{"compound": "rhombohedral ordered Cd0.9375Zn0.0625SeS", "space_group": "R3, rhombohedral", "method": "r²SCAN", "shallow-donor binding energy in the hydrogenic effective-mass approximation [meV]": 39.6, "aB* of a hydrogen-like donor [Å]": 12.3, "shallow-acceptor binding energy (hydrogenic effective-mass model) [meV]": 43.3, "hydrogenic acceptor radius [Å]": 11.3, "ε_static (point-charge screening)": 14.9}
{"compound": "orthorhombic CaMg2Zr3N6", "space_group": "Fddd, orthorhombic", "method": "r²SCAN", "shallow-donor binding energy in the hydrogenic effective-mass approximation [meV]": 0.8, "aB* of a hydrogen-like donor [Å]": 107.1, "ε_static (point-charge screening)": 84.1}
{"compound": "monoclinic InGeSiAs", "space_group": "Cc, monoclinic", "method": "r²SCAN", "shallow-donor binding energy in the hydrogenic effective-mass approximation [meV]": 2.5, "aB* of a hydrogen-like donor [Å]": 171.5, "ε_static (point-charge screening)": 16.6}
{"compound": "trigonal silicon carbide (SiC)", "space_group": "P-3m1, trigonal", "method": "r²SCAN", "shallow-donor binding energy in the hydrogenic effective-mass approximation [meV]": 77.4, "aB* of a hydrogen-like donor [Å]": 9.5, "ε_static (point-charge screening)": 9.7}
{"compound": "orthorhombic indium sulfide (In2S3)", "space_group": "Pbcn, orthorhombic", "method": "PBEsol", "shallow-donor binding energy in the hydrogenic effective-mass approximation [meV]": 2.27, "aB* of a hydrogen-like donor [Å]": 146.5, "ε_static (point-charge screening)": 21.7}